B2GP-PLYP-D3(BJ)//ωB97X-D3(BJ) gives the gas-phase dissociative electron attachment e⁻ + CoCp(CO)(NMe3) → CoCp(NMe3)⁻ (as loosely held pieces) + CO (remark: not checked against measurements; a ground state's spin is unsure; spin-contaminated) a thermochemical threshold energy at 0 K of 1.19 eV. B2GP-PLYP-D3(BJ)//ωB97X-D3(BJ) predicts that the gas-phase dissociative electron attachment e⁻ + Zr(OMe)3(OSiMe3) → Zr(OMe)3 + OSiMe3⁻ (remark: not checked against measurements) has a thermochemical threshold energy at 0 K of 2.86 eV. B2GP-PLYP-D3(BJ)//ωB97X-D3(BJ) gives the Se(NiPr2) + Cl⁺ + 2e⁻ channel in the electron ionization of gas-phase SeCl(NiPr2) (remark: not checked against measurements) a thermochemical threshold energy at 0 K of 15.32 eV. B2GP-PLYP-D3(BJ)//ωB97X-D3(BJ) predicts that the reaction BCl2(NiPr2)(g) + e⁻ → BCl2(g) + NiPr2⁻(g) (remark: not checked against measurements) has a thermochemical threshold energy at 0 K of 4.47 eV. PBE0-D3(BJ)//ωB97X-D3(BJ) predicts that the gas-phase ion-pair formation e⁻ + MgCpPh → MgPh⁺ + Cp⁻ + e⁻ (remark: not checked against measurements) has a thermochemical threshold energy at 0 K of 8.39 eV. r2SCAN-D4//ωB97X-D3(BJ) predicts that the gas-phase dissociative ionization e⁻ + TaF4(SMe) → TaF4 + SMe⁺ (rearranged) + 2 e⁻ (remark: not checked against measurements) has a thermochemical threshold energy at 0 K of 11.28 eV. CCSD(T)//ωB97X-D3(BJ) gives the gas-phase dissociative ionization e⁻ + ZrCl2(OMe)2 → ZrCl2(OMe)⁺ + OCH3 + 2 e⁻ (remark: not checked against measurements) a thermochemical threshold energy at 0 K of 12.21 eV. r2SCAN-D4//ωB97X-D3(BJ) predicts that the gas-phase ion-pair formation e⁻ + GeH3(NMe2) → GeH3⁻ + NMe2⁺ (rearranged) + e⁻ (remark: not checked against measurements) has a thermochemical threshold energy at 0 K of 7.14 eV. CCSD(T)//ωB97X-D3(BJ) gives the gas-phase dissociative ionization e⁻ + SbH(iPr)2 → SbH(iPr) + iPr⁺ + 2 e⁻ (remark: not checked against measurements) a thermochemical threshold energy at 0 K of 9.63 eV. PBE0-D3(BJ)//ωB97X-D3(BJ) gives the gas-phase dissociative electron attachment e⁻ + LaCp2(SH) → LaCp(SH) + Cp⁻ (remark: not checked against measurements) a thermochemical threshold energy at 0 K of 2.59 eV. CCSD(T)//ωB97X-D3(BJ) predicts that the reaction Co(SiCl3)(CO)(g) + e⁻ → Co(CO)⁺(g) + SiCl3(g) + 2e⁻ (remark: not checked against measurements) has a thermochemical threshold energy at 0 K of 9.94 eV. CCSD(T)//ωB97X-D3(BJ) predicts that gas-phase DEA of Sc(tBu)Cl2 yielding ScCl2⁻ and a neutral tBu radical (remark: not checked against measurements; spin-contaminated) has a thermochemical threshold energy at 0 K of 1.29 eV. PBE0-D3(BJ)//ωB97X-D3(BJ) predicts that the gas-phase dissociative electron attachment e⁻ + AsMe2(tBu) → AsMe(tBu) + CH3⁻ (remark: not checked against measurements) has a thermochemical threshold energy at 0 K of 2.77 eV. B2GP-PLYP-D3(BJ)//ωB97X-D3(BJ) predicts that the gas-phase dissociative ionization e⁻ + Ti(NH2)3(NMe2) → Ti(NH2)3 + NMe2⁺ (rearranged) + 2 e⁻ (remark: not checked against measurements) has a thermochemical threshold energy at 0 K of 9.12 eV. ωB97M-V//ωB97X-D3(BJ) predicts that the gas-phase dissociative electron attachment e⁻ + BMe2(CH2SiMe3) → BMe2 + CH2SiMe3⁻ (remark: not checked against measurements) has a thermochemical threshold energy at 0 K of 3.70 eV. ωB97M-V//ωB97X-D3(BJ) predicts that the gas-phase dissociative ionization e⁻ + Se(NHMe)(NEtMe) → Se(NHMe)⁺ + NEtMe + 2 e⁻ (remark: not checked against measurements) has a thermochemical threshold energy at 0 K of 9.91 eV. ωB97M-V//ωB97X-D3(BJ) predicts that the gas-phase dissociative electron attachment e⁻ + CrO2H(NMe2) → CrO2(NMe2) + H⁻ (remark: not checked against measurements; unsure, as CCSD(T) disagrees; the double hybrid and the other functionals disagree) has a thermochemical threshold energy at 0 K of 1.48 eV. CCSD(T)//ωB97X-D3(BJ) gives the gas-phase dissociative ionization e⁻ + ZnCl2(NHMe2) → ZnCl2 + HNMe2⁺ + 2 e⁻ (remark: not checked against measurements) a thermochemical threshold energy at 0 K of 9.46 eV. PBE0-D3(BJ)//ωB97X-D3(BJ) predicts that the gas-phase dissociative ionization e⁻ + P(SMe)3 → P(SMe)2 + SMe⁺ (rearranged) + 2 e⁻ (remark: not checked against measurements) has a thermochemical threshold energy at 0 K of 10.58 eV. PBE0-D3(BJ)//ωB97X-D3(BJ) predicts that the gas-phase dissociative ionization e⁻ + HfF3(NMe2) → HfF3 + NMe2⁺ (rearranged) + 2 e⁻ (remark: not checked against measurements) has a thermochemical threshold energy at 0 K of 9.86 eV. r2SCAN-D4//ωB97X-D3(BJ) gives the gas-phase electron-impact dissociative ionization Co(OAc)3 + e⁻ → OAc⁺ (rearranged) + Co(OAc)2 + 2e⁻ (remark: not checked against measurements) a thermochemical threshold energy at 0 K of 10.68 eV. r2SCAN-D4//ωB97X-D3(BJ) gives the gas-phase dissociative electron attachment e⁻ + Ti(OMe)4(AsH3) → Ti(OMe)4⁻ + AsH3 (remark: not checked against measurements) a thermochemical threshold energy at 0 K of 0.06 eV. B2GP-PLYP-D3(BJ)//ωB97X-D3(BJ) gives the gas-phase dissociative ionization e⁻ + Ti(OMe)4(SMe2) → Ti(OMe)3(SMe2)⁺ + OCH3 + 2 e⁻ (remark: not checked against measurements) a thermochemical threshold energy at 0 K of 8.78 eV. ωB97M-V//ωB97X-D3(BJ) predicts that the gas-phase dissociative ionization e⁻ + Sb(NEtMe)2(OH) → Sb(NEtMe)(OH)⁺ + NEtMe + 2 e⁻ (remark: not checked against measurements) has a thermochemical threshold energy at 0 K of 8.71 eV.